DFT results

| Compound | Space group | System | Method | Calculated energy band gap [eV] |
|---|---|---|---|---|
| cubic chromium carbide CrC | Fm-3m, No. 225 | (110) plane strained biaxially by -0.8% | PBEsol+DMFT | 0.00 |
| Ga4Se3S | P63mc | - | HSE06+D3(BJ) | 1.79 |
| monoclinic Li2AcBSe3S | Cm, No. 8 | - | HSE06 | 2.31 |
| trigonal Mg2Zn4SeTe5 | P3m1, No. 156 | - | PBEsol+D3(BJ)+U | 0.98 |